Simulation summary

At the DFT (LDA) level, Sn6In6Au6Pd11Cd (No. 157) shows a density of states within about 0.4 eV of the Fermi level of 0.383 states/eV per atom.

At the DFT-PBE level, a Pt_Ni center in C16 NiZr2 (No. 140) (doped with 12.5% platinum) shows a density of states within about 0.4 eV of the Fermi level of 1.188 states/eV per atom.